formula, symmetry, functional, volume [Å³/atom]
HgIn2PbBr4, C2/m, PBEsol, 31.2